DFT results

DFT (r2SCAN) predicts that the (11-20) surface of Ga4AlAs5 [Cm] (6.0 Å film) has an E_vac − E_CBM of 4.79 eV. hybrid DFT (HSE06) gives a slab cut parallel to the (11-20) plane of NaBiS2 (≈8-Å-thick layer, film plane {110} in the underlying cubic frame) an E_vac − E_CBM of 2.73 eV. DFT-PBE gives the Y2O3(0001) surface [No. 167] (14.9 Å thick film) an E_vac − E_CBM of 1.22 eV. Measurements on Y2O3 (Ia-3) find an electron affinity of 1.84 eV. HSE06@PBE gives an ultrathin sheet of PbO [No. 31] (N = 4 layers) an E_vac − E_CBM of 2.73 eV. DFT (LDA) predicts that the zinc-blende HgSe(110) surface (13.0 Å thick film) has an E_vac − E_CBM of 5.25 eV. revPBE+D3(BJ) gives the (110) surface of KNaGeF6 [F-43m] (11.7 Å film) an E_vac − E_CBM of 2.94 eV. DFT-PBEsol gives the Sc3In2N5(110) surface [No. 139] (6.8 Å thick film) an E_vac − E_CBM of 2.95 eV. vdW-DF-C09 gives the CaLaAlO4(100) surface [No. 107] (3.7 Å thick film) an E_vac − E_CBM of 1.00 eV. DFT-PBE predicts that the InGaAlAs3(11-20) surface [No. 156] (4.1 Å thick film) has an E_vac − E_CBM of 3.47 eV. revTPSS gives the B1 LiCl(001) surface (10.1 Å thick film) an E_vac − E_CBM of 0.91 eV. DFT-PBEsol predicts that an ultrathin sheet of InGaSSe (remark: doubtful) has an E_vac − E_CBM of 3.97 eV. hybrid DFT (HSE06) predicts that the chalcopyrite BeSiN2(110) surface (5.8 Å thick film) has an E_vac − E_CBM of 2.85 eV. HSE06@PBE gives an ultrathin sheet of Sb2S3 [No. 12] (N = 2 layers) an E_vac − E_CBM of 4.57 eV. PBE+D3(BJ) gives a sheet of 1T-PtSe2 [P-3m1] (2 layers) an E_vac − E_CBM of 4.59 eV. TPSS predicts that the Mg2PCl(11-20) surface [No. 156] (5.9 Å thick film) has an E_vac − E_CBM of 3.57 eV. DFT-PBEsol gives the Si3C(11-20) surface [No. 156] (6.7 Å thick film) an E_vac − E_CBM of 4.59 eV.